DFT results

With HSE06 with spin-orbit coupling where it matters, we obtain for defect chalcopyrite HgAl₂Te₄ (carriers: both) a mean electron mass of 0.26 electron masses.